Calculated properties

formula & system & method & avg. Bader charge (2 Y sites, 4.6 Å from defect center) [e] & QTAIM charge of a single Y atom 5.1 Å away from the defect centre [e] & QTAIM charge of a single O atom 5.2 Å away from the defect centre [e] & QTAIM charge of a single Y atom 5.3 Å away from the defect centre [e] \\
\hline
C-type Y$_{2}$O$_{3}$ & aluminum substitutional on yttrium neighboring an aluminum substitutional on yttrium, defect charge 0, 6-fold Y site (Y–O 2.25–2.33 Å) and 6-fold Y site (Y–O 2.28 Å) & r2SCAN meta-GGA & 2.19 & 2.20 & -1.46 & 2.20 \\